Simulation summary

Compound	Case	Theory	Remark	Result
bare TiSi<sub>2</sub> (C54) (001)	reaction Ru(EtCp)(NC4H4) → C11H12NRu* + H* (by C-H scission; Ru(EtCp)(NC4H4) = (ethylcyclopentadienyl)(pyrrolyl)ruthenium), 1.57 nm² supercell, gas pressure 10 Pa	transition-state theory on rev-vdW-DF2//r²SCAN+rVV10	this method missed its lab check on sticking probabilities; assumes that the H is carried off; its electronic state is in doubt; other bonds change too; the adsorbed molecule has a nearly broken bond; the slab has a lower form	log10 of the net rate per site in s⁻¹ at 150 °C, ignoring competing reactions 3.5; log10 of the net rate per site in s⁻¹ at 250 °C, ignoring competing reactions 4.1; log10 of the net rate per site in s⁻¹ at 350 °C, ignoring competing reactions 4.1; log10 of the net rate per site in s⁻¹ at 450 °C, ignoring competing reactions 4.1
NH<sub>2</sub>/OH/NH-terminated amorphous Si<sub>2</sub>N<sub>2</sub>O (1.7, 3.4 and 3.4 groups/nm², respectively)	reaction Ru(tmm)(CO)3 → Ru(tmm)(CO)2* + CO (Ru(tmm)(CO)3 = tricarbonyl(trimethylenemethane)ruthenium), 1.18 nm² supercell, gas pressure 10 Pa	transition-state theory on ωB97M-V//r²SCAN+rVV10	r2SCAN+rVV10 missed its lab check on sticking probabilities; its edge-sharing tetrahedra may be unusually reactive; one patch of a glass that a learned potential made; the slab has a lower form; with estimated vibrations	log10 of the net rate per site in s⁻¹ at 150 °C, ignoring competing reactions -11.2; log10 of the net rate per site in s⁻¹ at 250 °C, ignoring competing reactions -9.1; log10 of the net rate per site in s⁻¹ at 350 °C, ignoring competing reactions -7.6; log10 of the net rate per site in s⁻¹ at 450 °C, ignoring competing reactions -6.5
methylated amorphous SiO2 (a model of SiOCH), with 2.8 Si-CH3 and 1.4 OH per nm²	reaction O-H* + Hf(OiPr)4 → O-Hf(OiPr)3* + iPrOH (Hf(OiPr)4 = tetraisopropoxohafnium), 1.45 nm² cell, gas at 10 Pa	transition-state theory on HSE06-D3(BJ)//r²SCAN+rVV10	r2SCAN+rVV10 missed its lab check on sticking probabilities; one patch of a glass that a learned potential made; the slab may have a lower form	log10 of the net rate per site in s⁻¹ at 150 °C, ignoring competing reactions 4.1; log10 of the net rate per site in s⁻¹ at 250 °C, ignoring competing reactions 4.1; log10 of the net rate per site in s⁻¹ at 350 °C, ignoring competing reactions 4.0; log10 of the net rate per site in s⁻¹ at 450 °C, ignoring competing reactions 3.5
amorphous Si3N4 with 4.3 NH2 and 4.3 NH per nm²	reaction N-H* + MoCl5 → N-MoCl4* + HCl at a full inhibitor layer of hexafluoroacetylacetone (enol) (bound by Hhfac + NH2* → C5HO2F6* + NH3; 1.7 per nm²), 1.16 nm² cell, gas at 10 Pa	transition-state theory on HSE06-D3(BJ)//r²SCAN+rVV10	not checked against measurements; its edge-sharing tetrahedra may be unusually reactive; its electronic state is in doubt; one patch of a glass that a learned potential made; the slab has a lower form; with estimated vibrations	log10 of the net rate per site in s⁻¹ at 250 °C, ignoring competing reactions -7.2; log10 of the net rate per site in s⁻¹ at 400 °C, ignoring competing reactions -5.9; log10 of the net rate per site in s⁻¹ at 550 °C, ignoring competing reactions -5.0
non-crystalline HfO<sub>2</sub> with 6.7 surface OH groups per square nanometer	reaction O-H* + HfCp2Cl2 → O-Hf(C5H5)2Cl* + HCl (HfCp2Cl2 = dichlorobis(cyclopentadienyl)hafnium) at a full inhibitor layer of acetic acid (bound by AcOH + OH* → C2H3O2* + H2O; 6.7 per nm²), less one molecule per cell,, 1.19 nm² supercell, gas pressure 10 Pa	transition-state theory on r²SCAN+rVV10	not checked against measurements; a lower path may exist; a surface atom is drawn up, over an unknown barrier; an unconfirmed saddle; one patch of a glass that a learned potential made; with estimated vibrations	log10 of the net rate per site in s⁻¹ at 150 °C, ignoring competing reactions -15.1; log10 of the net rate per site in s⁻¹ at 250 °C, ignoring competing reactions -12.3; log10 of the net rate per site in s⁻¹ at 350 °C, ignoring competing reactions -10.4
bare W(110)	reaction Mo(PhEt)2 → C16H19Mo* + H* (by C-H scission; Mo(PhEt)2 = bis(ethylbenzene)molybdenum) at a full inhibitor layer of aniline (bound by aniline → C6H6N* + ½ H2; 2.0 per nm²), less one molecule per cell,, 1.48 nm² cell, gas at 10 Pa	transition-state theory on optB88-vdW//r²SCAN+rVV10	not checked against measurements; a structure isn't fully relaxed; assumes that the H is carried off; with estimated vibrations	log10 of the net rate per site in s⁻¹ at 150 °C, ignoring competing reactions 4.2; log10 of the net rate per site in s⁻¹ at 250 °C, ignoring competing reactions 4.1; log10 of the net rate per site in s⁻¹ at 350 °C, ignoring competing reactions 4.1
hydroxylated monoclinic ZrO<sub>2</sub>(-111) with 4.5 bridging OH nm⁻²	reaction [C5H7O2]* + Ru(tmm)(CO)3 → [C5H7O2]Ru(tmm)(CO)2* + CO (Ru(tmm)(CO)3 = tricarbonyl(trimethylenemethane)ruthenium) at a full inhibitor layer of acetylacetone (enol) (bound by Hacac + OH* → C5H7O2* + H2O; 3.0 per nm²), less one molecule per cell,, 1.33 nm² supercell, gas pressure 10 Pa	transition-state theory on ωB97M-V//r²SCAN+rVV10	not checked against measurements; from a constrained structure, not a true saddle; the reference layer relaxed to a lower form; with estimated vibrations	log10 of the net rate per site in s⁻¹ at 150 °C, ignoring competing reactions -20.6; log10 of the net rate per site in s⁻¹ at 250 °C, ignoring competing reactions -16.7; log10 of the net rate per site in s⁻¹ at 350 °C, ignoring competing reactions -14.1
clean TiN (100) facet	reaction Ru(EtCp)(dmpd) → Ru(dmpd)* + EtCp* (Ru(EtCp)(dmpd) = (2,4-dimethylpentadienyl)(ethylcyclopentadienyl)ruthenium) at a full inhibitor layer of 3-hexyne (bound by hexyne → C6H9* + ½ H2; 2.8 per nm²), 1.78 nm² supercell, gas pressure 10 Pa	transition-state theory on rev-vdW-DF2//r²SCAN+rVV10	not checked against measurements; a surface atom is drawn up, over an unknown barrier; from a constrained structure, not a true saddle; the final products' energy is unknown; with estimated vibrations	log10 of the net rate per site in s⁻¹ at 150 °C, ignoring competing reactions -55.1; log10 of the net rate per site in s⁻¹ at 250 °C, ignoring competing reactions -44.8; log10 of the net rate per site in s⁻¹ at 350 °C, ignoring competing reactions -37.8
non-crystalline Al<sub>2</sub>O<sub>3</sub> with 7.2 surface OH groups per square nanometer	reaction O-H* + SiH3(nBu) → O-SiH2(nBu)* + H2 (SiH3(nBu) = butylsilane), 1.11 nm² supercell, gas pressure 10 Pa	transition-state theory on HSE06-D3(BJ)//r²SCAN+rVV10	r2SCAN+rVV10 missed its lab check on sticking probabilities; a higher saddle may lie on the way; includes a surface proton's move; one patch of a glass that a learned potential made; the slab has a lower form	log10 of the net rate per site in s⁻¹ at 150 °C, ignoring competing reactions -2.1; log10 of the net rate per site in s⁻¹ at 250 °C, ignoring competing reactions -2.2; log10 of the net rate per site in s⁻¹ at 350 °C, ignoring competing reactions -2.2; log10 of the net rate per site in s⁻¹ at 450 °C, ignoring competing reactions -2.2
bare Ru(0001)	reaction Ru(EtCp)(dmpd) → C14H19Ru* + H* (by C-H scission; Ru(EtCp)(dmpd) = (2,4-dimethylpentadienyl)(ethylcyclopentadienyl)ruthenium) at a full inhibitor layer of (dimethylamino)trimethylsilane (bound by SiMe3(NMe2) → SiC5H14N* + ½ H2; 1.9 per nm²), less one molecule per cell,, 1.57 nm² cell, gas at 10 Pa	transition-state theory on r²SCAN+rVV10	not checked against measurements; an unconfirmed saddle; with estimated vibrations	log10 of the net rate per site in s⁻¹ at 150 °C, ignoring competing reactions 4.2; log10 of the net rate per site in s⁻¹ at 250 °C, ignoring competing reactions 4.1; log10 of the net rate per site in s⁻¹ at 350 °C, ignoring competing reactions 4.1
bare Cu(111)	reaction Hf(NMe2)4 → Hf(NMe2)3* + NMe2* (Hf(NMe2)4 = tetrakis(dimethylamido)hafnium) at a full inhibitor layer of hexanethiol (bound by HexSH → C6H13S* + ½ H2; 6.1 per nm²), less one molecule per cell,, 1.48 nm² cell, gas at 10 Pa	transition-state theory on r²SCAN+rVV10	not checked against measurements; a surface atom is drawn up, over an unknown barrier; from a constrained structure, not a true saddle; its electronic state is in doubt; the final products' energy is unknown; with estimated vibrations	log10 of the net rate per site in s⁻¹ at 150 °C, ignoring competing reactions -53.8; log10 of the net rate per site in s⁻¹ at 250 °C, ignoring competing reactions -44.5; log10 of the net rate per site in s⁻¹ at 350 °C, ignoring competing reactions -38.2
Ge(100)-2×1:H, with a single H on every dimer atom	reaction Ge-H* + SiH3Cl → Ge-SiH2Cl* + H2, 1.28 nm² supercell, gas pressure 10 Pa	transition-state theory on ωB97M-V//r²SCAN+rVV10	r2SCAN+rVV10 missed its lab check on sticking probabilities; with estimated vibrations	log10 of the net rate per site in s⁻¹ at 150 °C, ignoring competing reactions -22.4; log10 of the net rate per site in s⁻¹ at 250 °C, ignoring competing reactions -17.9; log10 of the net rate per site in s⁻¹ at 350 °C, ignoring competing reactions -14.9; log10 of the net rate per site in s⁻¹ at 450 °C, ignoring competing reactions -12.6
bare Mo(110) surface	reaction MoO2Br2 → MoO2Br* + Br* at a full inhibitor layer of (dimethylamino)trimethylsilane (bound by SiMe3(NMe2) → SiC5H14N* + ½ H2; 2.0 per nm²), 1.54 nm² supercell, gas pressure 10 Pa	transition-state theory on rev-vdW-DF2//r²SCAN+rVV10	not checked against measurements; its electronic state is in doubt; other bonds change too; the inhibitors move aside, over an unknown barrier; the product can fall back, so it assumes a further step that takes 1 s; with estimated vibrations	log10 of the net rate per site in s⁻¹ at 250 °C, ignoring competing reactions 0.7; log10 of the net rate per site in s⁻¹ at 400 °C, ignoring competing reactions 0.5; log10 of the net rate per site in s⁻¹ at 550 °C, ignoring competing reactions 0.4
Cl/Si<sub>0.5</sub>Ge<sub>0.5</sub>(100)-(2×1) (two Cl per dimer, one on each atom)	reaction SiH3Me → SiH2Me* + H* (SiH3Me = methylsilane), 1.22 nm² supercell, gas pressure 10 Pa	transition-state theory on HSE06-D3(BJ)//r²SCAN+rVV10	r2SCAN+rVV10 missed its lab check on sticking probabilities; one random arrangement of the alloy; the product can fall back, so it assumes a further step that takes 1 s; with estimated vibrations	log10 of the net rate per site in s⁻¹ at 150 °C, ignoring competing reactions -18.2; log10 of the net rate per site in s⁻¹ at 250 °C, ignoring competing reactions -15.4; log10 of the net rate per site in s⁻¹ at 350 °C, ignoring competing reactions -14.9; log10 of the net rate per site in s⁻¹ at 450 °C, ignoring competing reactions -14.5
amorphous TiO2 with 4.1 OH per nm²	reaction butanal → butanal* (bound by its C and its O), 1.46 nm² cell, gas at 10 Pa	transition-state theory on r²SCAN+rVV10	this method missed its lab check on sticking probabilities; one patch of a glass that a learned potential made; the product can fall back, so it assumes a further step that takes 1 s; with estimated vibrations	log10 of the net rate per site in s⁻¹ at 150 °C, ignoring competing reactions -6.0; log10 of the net rate per site in s⁻¹ at 250 °C, ignoring competing reactions -7.4; log10 of the net rate per site in s⁻¹ at 350 °C, ignoring competing reactions -8.5; log10 of the net rate per site in s⁻¹ at 450 °C, ignoring competing reactions -9.3
Si(100)-(2×1), with one H on each dimer atom	reaction Si-H* + SiH3(NSi2H6) → Si-SiH3* + disilazane, 1.18 nm² cell, gas at 10 Pa	transition-state theory on HSE06-D3(BJ)//r²SCAN+rVV10	r2SCAN+rVV10 missed its lab check on sticking probabilities	log10 of the net rate per site in s⁻¹ at 150 °C, ignoring competing reactions -12.8; log10 of the net rate per site in s⁻¹ at 250 °C, ignoring competing reactions -10.5; log10 of the net rate per site in s⁻¹ at 350 °C, ignoring competing reactions -9.0; log10 of the net rate per site in s⁻¹ at 450 °C, ignoring competing reactions -7.8
bare Co(0001) surface	reaction Mo(C6H6)2 → C12H11Mo* + H* (by C-H scission), 0.84 nm² supercell, gas pressure 10 Pa	transition-state theory on r²SCAN+rVV10	this method missed its lab check on sticking probabilities; a higher saddle may lie on the way; a structure isn't fully relaxed; assumes that the H is carried off; crowded by its periodic images; the adsorbed molecule has a nearly broken bond	log10 of the net rate per site in s⁻¹ at 150 °C, ignoring competing reactions 4.2; log10 of the net rate per site in s⁻¹ at 250 °C, ignoring competing reactions 4.2; log10 of the net rate per site in s⁻¹ at 350 °C, ignoring competing reactions 4.1; log10 of the net rate per site in s⁻¹ at 450 °C, ignoring competing reactions 4.1
amorphous MoO<sub>3</sub>, OH coverage 4.1 nm⁻² (native MoOx model)	reaction O-H* + RuO4 → O-RuO3(OH)*, 1.46 nm² supercell, gas pressure 10 Pa	transition-state theory on HSE06-D3(BJ)//r²SCAN+rVV10	r2SCAN+rVV10 missed its lab check on sticking probabilities; an upper limit; from a constrained structure, not a true saddle; one patch of a glass that a learned potential made; the product can fall back, so it assumes a further step that takes 1 s; with estimated vibrations	log10 of the net rate per site in s⁻¹ at 150 °C, ignoring competing reactions -19.3; log10 of the net rate per site in s⁻¹ at 250 °C, ignoring competing reactions -17.8; log10 of the net rate per site in s⁻¹ at 350 °C, ignoring competing reactions -16.8; log10 of the net rate per site in s⁻¹ at 450 °C, ignoring competing reactions -16.1